Computed values

Calculations on ordered Sn0.5Si0.375Ge0.125 [No. 8] with PET-MAD-S 1.6 (machine-learned potential) yield a volume of 28 Å³ per atom.

Calculations on YGaCO [No. 186] with PBEsol yield a calculated band gap of 1.6 eV.